We ran PBEsol on K2TlVSe4 [I-42m] (+1% uniaxial strain along [001]) and found that its strain-induced change in total energy is 0.501 meV per atom and its uniaxial normal stress (compression negative) is 0.544 GPa.

We ran PET-OMat-S (machine-learned potential) on Ti4Bi2Sb5As [Amm2] ((010) in-plane biaxial strain of -2.4%) and found that its volume is 21 Å³/atom.

We ran r²SCAN+SOC on ZnIn4N4S [R3m] (+2% biaxial strain in the (0001) plane) and found that its strain-induced change in total energy is 10.06 meV per atom and its average of the two in-plane principal stresses (tension taken as positive) is 4.836 GPa.

When CsKScBiTe4 [P2/m] is calculated with PBEsol, the formation energy is -0.9 eV atom⁻¹.

When inverse Heusler Mn2CoSi is calculated with PET-OMat-S (machine-learned potential), the volume is 11 Å³/atom.

When InGaAl2Sb2As2 [Cm] (+3.6% [010] uniaxial strain) is calculated with r2SCAN, the softest optical mode frequency at q = 0 (negative if unstable) is 44.48 1/cm.

When AgZnVO4 [I-4] (+0.8% biaxial strain in the (100) plane) is calculated with HISS (remark: without LO-TO splitting), the maximum zone-center phonon frequency (no LO-TO splitting) is 925 1/cm.

We ran HSE06 on Sc2C [P-3m1] and found that its volume is 18 Å³/atom.